First-principles data

crystal  space group  method  result
CaO2  No. 71  r2SCAN  me* along b 0.31 mₑ; me* along a 0.99 mₑ; me* along c 4.9 mₑ
KCaTiBr6  No. 15  HSE06  calculated bandgap energy 2.7 eV
La2EuSi2  No. 127  r2SCAN  La-site Vzz 12.0 ×10²¹ V/m²; lanthanum electric field gradient (EFG) asymmetry parameter 0.33; absolute value of the nuclear quadrupole coupling constant of lanthanum 59.9 MHz; highest La NQR frequency 12.7 MHz; Eu-site Vzz 10.6 ×10²¹ V/m²; europium electric field gradient (EFG) asymmetry parameter 0.00
Y2PtAuIn4  No. 38  r2SCAN  ε″ (interband, 0.5 eV) 24; ε″ (interband, 0.75 eV) 18; ε″ (interband, 1 eV) 30; ε″ (interband, 1.25 eV) 31; ε″ (interband, 1.5 eV) 30; ε″ (interband, 2 eV) 26